Computed values

InGaZnO<sub>4</sub> (amorphous), Ga atom (neighbours O at 1.84, 1.84 and 1.88 Å; nearest metal Zn at 2.93 Å; 1.91 Å from the defect) with the most spin in its sphere at an O vacancy (charge +1; the missing O was bonded to 1 In, 1 Ga and 2 Zn; nearest metals Ga at 1.9 Å, Zn at 2.3 Å, In at 2.4 Å, Zn at 2.4 Å and In at 3.6 Å)
functional: r2SCAN
remark: a learned potential made the glass; it may ionize in a larger cell; this form is never the stable one in HSE06
s-projected atomic spin population (PAW sphere): 0.122 electrons
p-projected spin density integrated over the atomic PAW sphere: 0.110 electrons
d spin density integrated over the atom's PAW sphere: 0.003 electrons